Calculated properties

Calculations on a neutral Ru atom interacting with a neutral Tl atom in vacuum (lowest electronic state found, relative to the separate atoms) with scalar-relativistic Hartree-Fock (remark: not checked against measurements; lacks spin-orbit coupling, which matters here) yield a pair interaction energy at an interatomic distance of 1.1 Å of 191.0 eV, a pair interaction energy at an interatomic distance of 1.2 Å of 127.1 eV, a pair interaction energy at an interatomic distance of 1.3 Å of 85.62 eV, a pair interaction energy at an interatomic distance of 1.4 Å of 58.38 eV, a pair interaction energy at an interatomic distance of 1.5 Å of 40.24 eV and a pair interaction energy at an interatomic distance of 1.6 Å of 27.28 eV. With scalar-relativistic MP2, we obtain for a neutral Ti atom interacting with a neutral Re atom in vacuum (lowest electronic state found, relative to the separate atoms) (remark: not checked against measurements; lacks spin-orbit coupling, which matters here) a pair interaction energy at an interatomic distance of 1 Å of 122.1 eV, a pair interaction energy at an interatomic distance of 1.1 Å of 70.00 eV, a pair interaction energy at an interatomic distance of 1.2 Å of 38.20 eV and a pair interaction energy at an interatomic distance of 1.6 Å of -2.363 eV.